Computed values

## Sn3CGe2 (space group P3m1, No. 156), neutral germanium-site vacancy (VGe) (site 2 of 2), 24-atom cell
rev-vdW-DF2 results
D(E) averaged from about 0.4 eV below to about 0.4 eV above EF: 0.316 states/eV per atom

## TaW2SnSe3S5 (space group P3m1, No. 156), neutral selenium-site vacancy (VSe) (next to 3 W), 48-atom cell
RPBE results
D(E) averaged from about 0.4 eV below to about 0.4 eV above EF: 0.328 states/eV per atom

## MoVS2Se2 (space group P-6m2, No. 187), chlorine on the sulfur site (Cl_S), 25% Cl
LDA results
D(E) averaged from about 0.4 eV below to about 0.4 eV above EF: 0.337 states/eV per atom
total spin magnetic moment of the cell: 0.001 μB
largest atomic spin magnetic moment: 0.001 μB

## HfTiSi2Ge2 (space group P2)
PBE results
D(E) averaged from about 0.4 eV below to about 0.4 eV above EF: 0.348 states/eV per atom